Formula & Symmetry & System & Functional & Remark & Result \\
\hline
C in place of one Ta atom 3.3 Å below the Si-terminated TaSi2(10-12) surface & - & C relaxes off the site & BEEF-vdW on rescaled rev-vdW-DF2 geometries & the same calculation in rev-vdW-DF2 missed its lab check on pure metals; a host atom moved far off its site; reference state: a host atom moved far off its site; reference state: metastable, as the impurity lies lower away from the site & impurity segregation energy, E(this site) − E(same site type 4.2 Å deep) -0.99 eV \\
indium gallium zinc oxide & P2/m, No. 10 & Li dopant on a Zn site next to a Si dopant on a Ga site (Li_Zn–Si_Ga), Ga and Zn ordered in rows, charge 0, atom: Li with 5 O at 1.95 to 2.41 Å, part of the defect & r2SCAN & - & ground-state partial charge on lithium from Bader analysis 0.87 e \\